Fm-3m BaF2(111) on P-6m2 WN(0001) by r2SCAN+rVV10 (remark: this method missed its lab check) -> out-of-plane static ε$_{r}$ of the film 7.40
Fm-3m MgO(100) on Fm-3m Ir(100) by r2SCAN+rVV10 (remark: this method missed its lab check) -> out-of-plane static ε$_{r}$ of the film 9.78